With LDA, we obtain for InB5N5P (P3m1) a DOS within ~0.4 eV of E<sub>F</sub> of 0.275 states/eV per atom.

Calculations on WTiSi<sub>2</sub> (P-6m2, No. 187) with PBE yield an atomic volume of 15.0 Å³/atom.

Calculations on anatase-type SnO<sub>2</sub> (I4<sub>1</sub>/amd, No. 141) with LDA yield a lowest optical-branch frequency at the BZ center (negative for an imaginary mode) of 149.3 cm^-1.

With TPSS, we obtain for Sc<sub>2</sub>TaNbO<sub>8</sub> (P2, No. 3) (remark: doubtful: it includes the strain energy of another functional's geometry) an E<sub>f</sub> of -3.11 eV per atom.

Calculations on TaNbC (P-3m1, No. 164) with PBE yield an atomic volume of 14.1 Å³/atom.

With SevenNet-l3i5 (machine-learned potential), we obtain for W4GaSe8 (F-43m) an atomic volume of 20.9 Å³/atom.

Calculations on orthorhombic NiSi (Pnma, No. 62) (under uniaxial strain of -1.2% in the [001] direction) with PBEsol yield a DOS within ~0.2 eV of E<sub>F</sub> of 0.268 states/eV per atom.

With PBE, we obtain for tetragonal Sr<sub>2</sub>MgWO<sub>6</sub> (pressurized to 20 GPa) a relative volume change of -11.04 %.